DFT results

formula; space group; system; method; DMFT gap in the paramagnetic phase [eV]; mass enhancement m*/m from DFT+DMFT; coefficient of the T-linear electronic heat capacity per formula unit in DMFT [mJ/(mol K²)]; largest persistent on-site moment along one axis in the paramagnetic DMFT solution [μB]; maximum instantaneous local moment along a single axis (DMFT) [μB]
YTaVFe3; #160; double counting: fixed, bands: r2scan, kelvin: 600; r2SCAN+DMFT at 600 K with a fixed double counting, paramagnetic; 0.0; 1.45; 23.5; 0.39; 1.81